First-principles data

Calculations on Li-doped ZnSe (F-43m, 6.25% of Zn sites substituted, 1.4×10²¹ cm⁻³) (periodic array of neutral dopants, at the undoped r2SCAN lattice, no spin-orbit coupling) with r2SCAN meta-GGA (remark: the same calculation in HSE06 missed its lab check) yield a theoretical change in the gap between the host-like VBM and CBM on doping of 0.145 eV.